Computed values

[HSE06] an O vacancy with added 2 F near the interface of amorphous HfO2 on amorphous SiO2 (model 2), 1.0 Å into the amorphous HfO2 from interface 1 (remark: one site in one model; a lower structure may be missing; not checked against measurements): total detachment energy of 2 F to free atoms, Fermi level at the valence band edge of amorphous HfO2 = 4.54 eV, E_B (positive = exothermic binding) from 2 atomic F, midgap E_F in a-HfO2 = 10.09 eV